{"compound": "ordered InP0.6As0.4", "space_group": "Cm, No. 8", "system": "-1.2% uniaxial deformation along [010]", "method": "r²SCAN", "first-shell As bond distance (max.) [Å]": 2.639, "mean transverse strain ε_trans [%]": 0.323}
{"compound": "Tl3AsSe2S", "space_group": "Cm", "system": "+1.5% biaxial strain in the (001) plane", "method": "GGA-PBEsol", "first-shell As bond distance (max.) [Å]": 2.428, "strain along the (001) plane normal [%]": -1.587}
{"compound": "ordered Se1.5S5.5As", "space_group": "P-1, No. 2", "system": "-0.8% uniaxial deformation along [001]", "method": "PBE+D3(BJ)", "first-shell As bond distance (max.) [Å]": 2.256, "mean transverse strain ε_trans [%]": 0.105}
{"compound": "In3Ga2As2Sb3", "space_group": "Cm", "system": "-0.75% uniaxial strain along [100]", "method": "GGA-PBEsol", "first-shell As bond distance (max.) [Å]": 2.640, "mean transverse strain ε_trans [%]": 0.183}
{"compound": "Au2BiAsO8", "space_group": "C2", "system": "+3% uniaxial strain along [100]", "method": "GGA-PBE", "first-shell As bond distance (max.) [Å]": 1.866, "mean transverse strain ε_trans [%]": -1.640}
{"compound": "ordered TaAs0.5P0.5", "space_group": "Imm2, No. 44", "system": "-1% (001) biaxial strain", "method": "r²SCAN", "first-shell As bond distance (max.) [Å]": 2.609, "strain along the (001) plane normal [%]": 0.965}
{"compound": "ordered In0.5Ga0.5As", "space_group": "Cm, No. 8", "system": "+2.4% uniaxial deformation along [010]", "method": "GGA-PBEsol", "first-shell As bond distance (max.) [Å]": 2.650, "mean transverse strain ε_trans [%]": -0.682}
{"compound": "Nb4AsP3", "space_group": "C2", "system": "+0.8% biaxial strain in the (001) plane", "method": "GGA-PBEsol", "first-shell As bond distance (max.) [Å]": 2.582, "strain along the (001) plane normal [%]": -0.326}
{"compound": "InAlPAs", "space_group": "Pmm2, No. 25", "system": "+0.5% uniaxial deformation along [001]", "method": "GGA-PBEsol", "first-shell As bond distance (max.) [Å]": 2.602, "mean transverse strain ε_trans [%]": -0.170}
{"compound": "LaFe2AsN", "space_group": "Cmcm, No. 63", "system": "+1% (100) biaxial strain", "method": "GGA-PBEsol", "first-shell As bond distance (max.) [Å]": 2.438, "strain along the (100) plane normal [%]": -0.875}
{"compound": "Al4PAs2Sb", "space_group": "Pm", "system": "+0.8% uniaxial strain along [001]", "method": "GGA-PBEsol", "first-shell As bond distance (max.) [Å]": 2.499, "mean transverse strain ε_trans [%]": -0.217}
{"compound": "In3GaN3As", "space_group": "Pm, No. 6", "system": "-3.6% uniaxial deformation along [100]", "method": "r²SCAN", "first-shell As bond distance (max.) [Å]": 2.492, "mean transverse strain ε_trans [%]": 1.179}